gas-phase dissociative ionization e⁻ + GaH2(OiPr) → GaH(OiPr) + H⁺ + 2 e⁻ by B2GP-PLYP-D3(BJ)//ωB97X-D3(BJ) (remark: not checked against measurements) → thermochemical reaction threshold ΔE(0 K) 16.88 eV
anatase TiO2 (I4_1/amd, no. 141), Ni interstitial (Ni_i), Δμ_i = 0 for all elements, relative to the elemental phases by HSE06 (remark: a lower state may be missing; a hybrid suits this metal reservoir poorly; not checked against measurements) → E_form (E_F at midgap) -2.11 eV, most stable charge state with the Fermi level at midgap 2 e, E_f(q = +4, E_F = E_VBM) -8.15 eV, E_f(q = +3, E_F = E_VBM) -7.38 eV, E_f(q = +2, E_F = E_VBM) -5.79 eV, E_f(q = +1, E_F = E_VBM) -2.52 eV
Si0.5Ge0.5(100)-2×1 capped with one H per dimer atom, etch step (*Ge)2(*GeH)SiH + F2(g) → (*Ge)2SiHF + *GeHF (F2 breaking the Si-Ge dimer bond), initial Si site coordination: 1 H at 1.49 Å + 3 Ge at 2.38/2.39/2.44 Å, A_cell = 1.22 nm² by rev-vdW-DF2//r2SCAN+rVV10 (remark: not checked against measurements; one random arrangement of the alloy) → reaction energy relative to the separated reactants -6.72 eV, product energy relative to the isolated reactants, at the most favourable site found -6.88 eV
gas-phase reaction Zr(vinyl)Cl3 → ZrHCl3 + C2H2 by ωB97M(2)//PBE0-D3(BJ) (remark: not checked against measurements; the saddle lies below the separated products) → one-step enthalpy of the transition state relative to the reactants at 298 K 166.4 kJ mol⁻¹
the gas-phase dissociative electron attachment e⁻ + Ga(CF3)2 → Ga(CF3)⁻ + CF3 by PBE0-D3(BJ)//ωB97X-D3(BJ) (remark: not checked against measurements) → thermochemical reaction threshold ΔE(0 K) 0.45 eV
CH2OH adsorbed on the Ru(0001) surface at an ethylbenzene precoverage of 1.3 nm⁻², 1.59 nm² cell, PhEt: ethylbenzene by rev-vdW-DF2 (remark: this method missed its lab check on clean surfaces; the clean surface's cell may differ in width) → ΔE_ads relative to the clean surface (positive = weaker adsorption) 0.07 eV
the reaction CH2NH* → CH2N* + H* on Si-terminated tetragonal MoSi2(112) by optB88-vdW//rev-vdW-DF2 (remark: the same calculation in rev-vdW-DF2 missed its lab check) → forward activation barrier from the adsorbed reactant 1.22 eV, E_a,app (from the gas-phase reactant) -0.54 eV
bare monoclinic-phase HfO2 (-111) substrate, Si atom (in SiH3; bonded to 3 H, and to O of the surface) of reacted Si2H6 (split into SiH3 (on O) and SiH3 (on Hf)), adsorbed at an areal density of 0.76/nm² by r2SCAN on r2SCAN+rVV10 geometries (remark: other products may be lower) → ground-state q_Bader(Si) 2.78 e, net Bader charge of the core-ionized silicon atom, core-hole charge included 2.16 e, adsorbate's uptake of Bader electrons in response to core ionisation (overstates the charge transfer) 0.32
CH3 adsorbed on the Mo(110) surface at an ethylbenzene precoverage of 1.7 nm⁻², 1.75 nm² cell, PhEt: ethylbenzene by r2SCAN+rVV10//rev-vdW-DF2 (remark: the same calculation in rev-vdW-DF2 missed its lab check on clean surfaces; the search may have missed a lower arrangement of the layer; the clean surface's cell may differ in width) → ΔE_ads relative to the clean surface (positive = weaker adsorption) 0.07 eV
substitutional I at the Al site 4.3 Å below the Al/Rh-terminated RhAl(110) surface by rev-vdW-DF2 (remark: this method missed its lab check on pure metals) → I_Al defect formation energy with chemical potentials fixed by gas-phase HI minus ½ H2 for I and the elemental solid for Al 6.00 eV
β-Si3N4(10-10) after adsorption of 13.6 chlorine atoms per nm² on the clean surface, surface unit cell of 1.32 nm² by r2SCAN+rVV10 (remark: a rebuilt layer, which a real surface needn't reach) → mean net atomic charge (Bader) before modification, surface Si that gains 1 added Cl neighbours 3.14 e, post-modification mean Bader charge of surface Si bound to 1 added Cl 3.15 e, mean interatomic distance, prior to modification, along the Si–N back bonds that stay intact, for surface Si binding 1 added Cl 1.716 angstrom, mean d(Si–N) of intact back bonds, post-modification, surface Si with 1 added Cl 1.738 angstrom
2D NbOI2 (monolayer, NbOI2 prototype), biaxial strain ε = -2%, relaxation started from a polar configuration by r2SCAN+rVV10 (remark: not checked against measurements; it has no polar well) → lattice constant along the metal-oxygen chain axis 3.816 Å, lattice constant along the halogen-bridged axis 7.361 Å, separation of the two outermost atomic planes 4.64 angstrom, metal dimerization (long minus short metal-metal distance across the halogen bridges) 1.238 Å, 2D stress along the metal-oxygen chain axis (positive if tensile) -3.54 N/m, 2D stress along the halogen-bridged axis (positive if tensile) -1.65 N/m
Y3Os (Pnma, no. 62), r2SCAN-relaxed structure, c < a < b by LAK → ρ₀λ product along a (constant mean free path approximation) 37.6 ×10⁻¹⁶ Ω m², ρλ along the b axis at constant λ 32.2 ×10⁻¹⁶ Ω m², ρ₀λ product along c (constant mean free path approximation) 30.1 ×10⁻¹⁶ Ω m², ρλ product (constant mean free path, from the direction-averaged conductivity) 33.0 ×10⁻¹⁶ Ω m²
the reaction AlClF* → AlCl* + F* on Al/Ir-terminated IrAl(110) by rev-vdW-DF2 → r(Al···F) of the scissile bond in the transition structure 3.12 angstrom, ν‡ (magnitude of the imaginary frequency, fixed slab) 29 cm-1, transition-state net Bader charge of the adsorbate 0.23 e, ZPE correction to the forward barrier -0.03 eV
alpha-Al2O3 (R-3c), C on O's site, charge +4, C relaxed off the site, like an interstitial beside a vacancy, no free-carrier scattering, 1e20 defects/cm³ by HSE06 (partly with r2SCAN force constants) + T-matrix and Boltzmann transport (remark: the same calculation in r2SCAN missed its lab check on dopants that give free carriers; the defect's scattering is probably a little low) → lattice thermal conductivity perpendicular to the c axis at 300 K 24.1 W/mK, c-axis lattice thermal conductivity κ_L at 300 K 25.2 W/mK
tetragonal (P42/nmc) HfO2 with Be on 3.12% of the cation sites and compensating vacancies on 1.56% of the O sites, clamped to the polar phase's (111) plane at +2% biaxial strain, in its own lowest orientation, one quasi-random Hf31BeO63 cell by PBEsol (remark: not checked against measurements; the tetragonal cell is distorted, and is tetragonal only on average) → shortest lattice parameter of the pseudocubic cell 5.053 angstrom, middle pseudocubic lattice parameter 5.107 angstrom, largest of the three pseudocubic cell lengths 5.175 angstrom